When C on Si's site next to interstitial H in beta-Si3N4 (P63/m) (charge +1, C1 symmetry, local vibrational mode: the 4th highest of 5, shared by the defect's C and H) is calculated with r2SCAN, the isotope shift of the harmonic wavenumber (¹³C in place of ¹²C at the defect's C) is -22.2 cm-1.
We ran HSE06 on r2SCAN geometries on an In atom (bonded to 5 O at 2.04 to 2.28 Å) in a-InGaZnO$_4$ cooled at a rate of 3 × 10¹² K/s (pristine, quenched model 5) (remark: such values missed their lab check, which had only other elements; a learned potential made the glass) and found that its quadrupole coupling C_Q of ¹¹⁵In is -238 MHz.
We ran transition-state theory on rev-vdW-DF2//r2SCAN+rVV10 on the reaction Hf(OtBu)4 → C16H35HfO4* + H* (by C-H scission; Hf(OtBu)4 = tetrakis(tert-butoxo)hafnium) at a full inhibitor layer of pyridine (bound by pyridine → C5H4N* + ½ H2; 4.7 per nm²), less one molecule per cell, on pristine W(110) (lateral cell area 1.48 nm², under 10 Pa of gas) (remark: not checked against measurements; the inhibitors move aside, over an unknown barrier; with estimated vibrations) and found that its Arrhenius activation energy of the reaction from the adsorbed state (250 °C) is 1.33 eV, its log10 of the rate constant of the reaction from the adsorbed state in s⁻¹ (250 °C) is -3.1, its log10 of the reverse rate constant in s⁻¹ (250 °C) is 11.0 and its log10 of the reaction probability per collision (250 °C) is -14.0.
When the reaction [C5HF6O2]* + RuO4 → [C5HF6O2]O2RuO2* at a full inhibitor layer of hexafluoroacetylacetone (enol) (bound by Hhfac → C5HO2F6* + ½ H2; 2.5 per nm²) on pristine Ru(0001) (1.57 nm² supercell) is calculated with r2SCAN+rVV10 (remark: not checked against measurements), the transition-state energy (relative to the separated reactants) is 0.45 eV, the activation barrier (from the adsorbed state) is 0.84 eV and the reaction energy (from the separated reactants to the adsorbed products) is -0.59 eV.
When a C atom (bonded to 2 H and 2 C; one of 2 alike) of intact adsorbed trimethyl(pyrrolidino)silane on amorphous Al$_2$O$_3$ with a surface OH density of 7.2 nm⁻² (surface concentration Γ = 0.90 nm⁻²) is calculated with r2SCAN on r2SCAN+rVV10 geometries (remark: one small patch, and a learned potential made the glass; the surface is metastable, as it has a lower form; a bond of the surface opens), the Bader charge of C (ground state) is 0.01 e, the Bader charge of C (with the core hole, counting its charge) is -1.07 e and the adsorbate's gain of Bader electrons with the core hole (which overstates the charge transfer) is 0.08.
When the reaction C5H13O2Si* + H* → C3H8 + C2H6O2Si* at a full inhibitor layer of trimethoxy(propyl)silane (bound by Si(nPr)(OMe)3 + H* → SiC5H13O2* + CH4O; 2.0 per nm²) on OH-terminated amorphous TiO$_2$ (4.1 OH nm⁻²) (1.46 nm² supercell) is calculated with r2SCAN+rVV10 (remark: this method missed its lab check on layers' densities and losses; one patch of a glass that a learned potential made; other bonds change too), the reaction energy (to the adsorbed products) is -0.09 eV, the reaction energy (to the separated products) is 0.20 eV and the desorption energy of the gaseous product is 0.28 eV.
We ran r2SCAN+rVV10 on rescaled rev-vdW-DF2 geometries on Zn substituting for one Ir atom at a depth of 0.6 Å in Si-terminated IrSi(011) (c > a > b cell setting) (remark: the same calculation in rev-vdW-DF2 missed its lab check on pure metals; reference state: a whole plane shifted sideways, so it may depend on the slab's size) and found that its segregation energy (from the like site 3.5 Å deep, negative if this site is favored) is -0.13 eV.
When Ca-doped tetragonal (P42/nmc) Hf$_{0.5}$Zr$_{0.5}$O$_2$ with Ca on 3.12% of cation sites and compensating vacancies on 1.56% of O sites (epitaxially strained to the (001) plane of the polar phase at -1% biaxial strain, in its own lowest-energy orientation, single Zr$_{16}$Hf$_{15}$CaO$_{63}$ SQS) is calculated with HSE06 on r2SCAN+rVV10 geometries (remark: the same calculation in r2SCAN+rVV10 missed its lab check), the energy relative to the polar Pca21 film is 37.5 meV per formula unit.
We ran r2SCAN molecular dynamics on a recoiling Mg atom in MgO (Fm-3m) (bonded to 6 O, 184-atom cell at 0 K, kicked along [-1 -0.15 0.14], 12° from pointing at a bonded neighbour, on a line that passes 0.4 Å from the O atom 2.0 Å ahead, one trajectory after a recoil of 81 eV) and found that its number of vacant Mg sites left is 1, its number of vacant O sites left is 0.00, its number of atoms left out of place (interstitial, shifted or on another element's site) is 1, its number of atoms that took a like atom's site is 1 and its final distance of the struck atom from its site is 4.4 Å.
We ran rev-vdW-DF2//r2SCAN+rVV10 on Mo(NMe2)4 adsorbed on Si(100)-(2×1), with one OH and one H on each dimer, and every OH on the same side of the row (adsorbed without dissociation, 0.85/nm²) (remark: not checked against measurements; the gap nearly closes, so it's sensitive to the cell and method) and found that its adsorption energy (negative if bound) is -0.84 eV.
We ran PBEsol ΔSCF on r2SCAN geometries on a Ti atom (bonded to 2 O at 1.95 to 2.23 Å and 4 N at 1.97 to 2.19 Å; 3.1 Å from the defect's centre; in the electrode's outer plane) at Al on N's site (2.0 Å into the monoclinic ZrO2(010) from the electrode's outer plane) in a stack of m-ZrO$_2$(010) with TiN(001) top and bottom electrodes and 5.5 additional O atoms per nm² (remark: atoms' shifts narrowly missed their lab check; one small model of the interface; includes a wider rearrangement of the stack; atoms move off their sites) and found that its core-level Ti 2p binding-energy shift (relative to the same atom without the defect) is -0.45 eV, its initial-state part of the Ti 2p shift (relative to the same atom without the defect) is -0.38 eV and its final-state (screening) part of the Ti 2p shift (relative to the same atom without the defect) is -0.07 eV.
We ran a collision-limit estimate on PBE0-D3(BJ) on the gas-phase reaction SnCl3(NHMe) → SnCl3 + NHMe (remark: not checked against measurements) and found that its log10 of an upper bound on the high-pressure rate constant in s⁻¹ (200 °C) is -9.1, its log10 of an upper bound on the high-pressure rate constant in s⁻¹ (300 °C) is -4.3 and its log10 of an upper bound on the high-pressure rate constant in s⁻¹ (400 °C) is -0.8.
When the gas-phase dissociative electron attachment e⁻ + SiH2Me2 → SiHMe2⁻ + H is calculated with B2GP-PLYP-D3(BJ)//ωB97X-D3(BJ) (remark: not checked against measurements), the thermochemical threshold energy at 0 K is 3.06 eV.
We ran rev-vdW-DF2//r2SCAN+rVV10 on the reaction NH3(g) + C2H5* → NH2* + C2H6(g) (exchange with a surface group; the molecule's H atom bonds to the surface group's C atom, and the rest of the molecule stays on the surface) at a surface Ga atom on GaN(0001) with H background coverage around the reaction site (θ(H) = 3/4, H adsorbed on a neighbouring Ga atom, in-plane cell area 1.05 nm²) (remark: not checked against measurements) and found that its adsorption energy before reaction (negative if bound) is -1.71 eV, its reaction energy (from the separated reactants to the separated products) is -0.65 eV, its reaction energy (from the separated reactants to the adsorbed products, before desorption) is -1.01 eV and its desorption energy of the gaseous product is 0.36 eV.
When BMe3 adsorbed on bare TiN(100) (coverage 0.86 per nm², intact) is calculated with r2SCAN+rVV10, the deformation energy of the surface is 0.19 eV, the deformation energy of the adsorbate is 1.69 eV, the interaction energy of the deformed adsorbate and surface is -2.92 eV and the nonlocal dispersion term of the adsorption energy is -0.49 eV.
We ran CCSD(T)//ωB97X-D3(BJ) on the gas-phase ion-pair dissociation e⁻ + AlH$_3$ → AlH$_2$⁺ + H⁻ + e⁻ (remark: not checked against measurements) and found that its thermochemical threshold energy at 0 K is 9.97 eV.
When pseudomorphic Ni on bare cubic TaN(100) is calculated with r2SCAN+rVV10 (remark: this method missed its lab check on wetting; includes a change of the substrate itself; a soft, vacancy-free slab, unlike the real crystal; the slab's layers can slide, which moves energies by 0.2 eV), the energy per atom to add monolayer 3 from the unstrained bulk metal is 0.09 eV.
When an isolated system of one neutral calcium atom and one neutral mercury atom (different orbitals for different spins, lowest state found) is calculated with scalar-relativistic ωB97M-V (remark: unlike r2SCAN's), the net number of unpaired spins (2.2 Å apart) is 0.00 and the net number of unpaired spins (2.4 Å apart) is 0.00.
We ran ωB97X-D3(BJ) on gaseous WO2H2⁺ (doublet, cation of: dihydridodioxotungsten) and found that its shortest W-O distance (center to ligand) is 1.652 Å, its longest W-O distance (center to ligand) is 1.814 Å, its W-H distance (center to ligand) is 1.700 Å, its H-W-H angle is 120 degrees, its smallest H-W-O angle is 104 degrees and its largest H-W-O angle is 112 degrees.
We ran scalar-relativistic Hartree-Fock on an isolated system of one neutral rhodium atom and one neutral gold atom (lowest-energy electronic solution found, vs. two non-interacting atoms) (remark: not checked against measurements) and found that its interaction energy (0.4 Å apart) is 7995.6 eV, its interaction energy (0.45 Å apart) is 5554.4 eV, its interaction energy (0.5 Å apart) is 3965.1 eV, its interaction energy (0.6 Å apart) is 2176.5 eV, its interaction energy (0.7 Å apart) is 1255.5 eV and its interaction energy (0.8 Å apart) is 734.2 eV.
When antisite disorder in rhodium silicide (Rh$_2$Si) (Pnma, #62) (long-range order parameter S = 0.74, with 1 fully ordered and 0 fully disordered) is calculated with LDA on PBEsol geometries (remark: the perfect host distorts too), the density of states at the Fermi level is 0.76 states/(eV atom) and the energy above the perfect crystal is 0.191 eV/atom.
We ran B2GP-PLYP-D3(BJ)//ωB97X-D3(BJ) on gaseous Ru(allyl)Br(CO) (name: (allyl)bromo(carbonyl)ruthenium) (remark: not checked against measurements) and found that its vertical ionization energy is 8.60 eV, its adiabatic ionization energy is 8.34 eV, its vertical electron affinity is 0.77 eV, its adiabatic electron affinity is 1.68 eV and its anion vertical detachment energy is 3.12 eV.
We ran r2SCAN+rVV10 on the reaction Si-N + H2O → Si-OH + H-N of one molecule with one Si-N bond in Si$_2$N$_2$O in non-crystalline form (at one 1.87 Å Si–N bond selected for a low-energy product, attacked Si coordinated by 1 O and 3 N, leaving N by 3 Si at 89° and 153° to that bond) (remark: a learned potential made the glass; the highest of 2 saddles; a higher saddle may lie on the way) and found that its zero-point correction to the transition-state energy (relative to the free gas and the empty glass) is 0.04 eV.
When the [Ti(C$_7$H$_4$O$_3$)(OH)$_2$(H$_2$O)$_2$] species in an aqueous medium (distorted octahedral, singlet, ligand bound by 1 carboxyl O and 1 phenolic O; ligand, in any protonation state: salicylate) is calculated with ωB97M-V/SMD//B3LYP-D4 with no outer waters, the HOMO energy is -8.523 eV, the LUMO energy (may be a diffuse state) is 0.106 eV, the continuum solvation energy is -179.5 kJ/mol and the dipole moment is 16.92 D.
We ran r2SCAN+rVV10 on zinc blende Al0.83Sc0.17N with Lu on 2.08% of the cation sites (stress-free, one quasi-random Al39Sc8LuN48 cell) (remark: not checked against measurements) and found that its lattice constant a is 4.463 Å.
We ran PBE0-D3(BJ) on the gas-phase reaction Ge(OH)2 → Ge(OH) + OH and found that its Ge-O distance to the leaving ligand in the reactant is 1.797 Å, its total Wiberg-Mayer bond order to the leaving ligand is 0.92, its relaxed force constant of the bond that breaks is 340 N/m, its Bader charge on the leaving ligand in the reactant is -0.65 e and its electronic dissociation energy to unrelaxed fragments is 445 kJ/mol.
When an isolated pair of neutral Mg and As atoms (lowest electronic state found, spin-unrestricted) is calculated with scalar-relativistic r2SCAN, the net number of unpaired spins (0.5 Å apart) is 1, the net number of unpaired spins (0.6 Å apart) is 1, the net number of unpaired spins (0.7 Å apart) is 1, the net number of unpaired spins (0.8 Å apart) is 1, the net number of unpaired spins (0.9 Å apart) is 1 and the net number of unpaired spins (1 Å apart) is 1.
We ran harmonic transition-state theory on RPBE//rev-vdW-DF2 on the Langmuir–Hinshelwood step cyclo[CCHCH(O)CHCHCH](a) + O(a) → cyclo[CCCH(O)CHCHCH](a) + OH(a) over Rh(211) and found that its log10 of the forward rate constant in s⁻¹ (200 °C, per site at unit coverages) is 1.8, its log10 of the forward rate constant in s⁻¹ (300 °C, per site at unit coverages) is 3.8, its log10 of the forward rate constant in s⁻¹ (400 °C, per site at unit coverages) is 5.2 and its log10 of the backward rate constant in s⁻¹ (300 °C, per site at unit coverages) is 0.5.
When heavily magnesium-doped GaN (P63mc, 6.25% of the gallium replaced, 2.7×10²¹ dopant atoms/cm³) (host at its undoped r2SCAN lattice constants, with an ordered array of neutral impurities) is calculated with r2SCAN (remark: not checked against measurements), the change from spin-orbit coupling in the Fermi level's depth in the band (undoped host with as many holes in rigid bands) is 0.002 eV.
When a Si atom (bonded to 1 H at 1.48 Å and 3 Si at 2.31 to 2.34 Å; bonded to the added H; 5.4 Å into the Si from the interface) at a Si vacancy with added 2 H (charge -1; spin moment 1 μB; 4.3 Å into the Si from the interface) in a stack of Si$_3$N$_4$/Si(001) stack is calculated with PBEsol ΔSCF on HSE06 geometries (remark: atoms' shifts narrowly missed their lab check; one small model of the interface; the frozen core made Si's shifts 12% too large in test molecules), the initial-state part of the Si 2p shift (relative to the same atom without the defect) is -0.55 eV and the final-state (screening) part of the Si 2p shift (relative to the same atom without the defect) is 0.15 eV.
We ran LAK on r2SCAN geometries on an O atom (bonded to 4 In at 2.11 to 2.26 Å) in amorphous InGaZnO_x (In/Ga/Zn molar ratio 10/1/1) (pristine, quenched model 2) (remark: such values missed their lab check; a learned potential made the glass) and found that its quadrupole coupling C_Q of ¹⁷O is -2.60 MHz.
We ran rev-vdW-DF2 on atomic H on CO-precovered Mo(110) (12.5 CO/nm²) (surface cell area 1.12 nm²) and found that its net Bader charge on the adsorbate is -0.35 e, its work function change on adsorption is -0.03 eV and its highest harmonic wavenumber of the adsorbate is 1430 cm-1.